With LDA, we obtain for B2 iron monoaluminide (-0.8% isotropic strain within the (001) plane) a magnetic moment of 0.35 μB per atom.